Computed values

r2SCAN+rVV10 gives the etch step (*O)3Si(OSi(CH3)3) + HF(g) + HF(g) → (*O)2SiF(OSi(CH3)3) + *OH + HF(g) (HF breaking the Si-O back bond, with a second HF as the proton's relay) on amorphous SiO2 terminated by -OSi(CH₃)₃ at 2.1 nm⁻² and -OH at 2.1 nm⁻² (Si site with initial Si-O bond lengths of 1.60, 1.60, 1.66 and 1.66 Å, cleavage of the 1.66 Å bond, 1.45 nm² surface cell) (remark: one patch of a glass that a learned potential made; one site of one small amorphous model; the reference surface relaxed to a lower form) a length of the newly formed Si–F bond in the product of 1.60 Å and a length of the newly formed O–H bond in the product of 0.96 Å.